Calculated properties

- BaSrAu (P3m1): r²SCAN+rVV10 spin contribution to the total magnetic moment with SOC 0.16 μB per formula unit
- AlPt3O8 (R-3m, No. 166): r²SCAN+rVV10 spin contribution to the total magnetic moment with SOC 0.81 μB per formula unit